Simulation summary

Q: What does LDA give for a neutral Mn-on-Ag antisite in Ag1 Mn1 Se2 in P-3m1 (36-atom cell, from the pure elements) (remark: doubtful: it includes the strain energy of another functional's geometry)?
A: The defect formation enthalpy ΔHf is 0.0 eV.

Q: What does r2SCAN+rVV10 give for a neutral H interstitial in Au3 C6 K1 N6 Ni1 in P312 (34-atom cell, from the pure elements) (remark: doubtful: it includes the strain energy of another functional's geometry)?
A: The defect formation enthalpy ΔHf is 1.4 eV.